Computed values

Q: What does EAM (force field) give for Ta5W6Mo (Immm)?
A: The minimum optical phonon frequency ω_min at the Γ point (imaginary modes negative) is 86.80 1/cm.

Q: What does PBEsol give for Ca2Pd2Cu (Fdd2)?
A: The minimum optical phonon frequency ω_min at the Γ point (imaginary modes negative) is 62.57 1/cm.

Task: estimate the PBEsol result for Rh1 Sc2 Zn1 (P4/mmm).
Answer: minimum optical phonon frequency ω_min at the Γ point (imaginary modes negative) 122.7 1/cm

Task: estimate the PBEsol result for NaIBr3 (P-1).
Answer: minimum optical phonon frequency ω_min at the Γ point (imaginary modes negative) 31.38 1/cm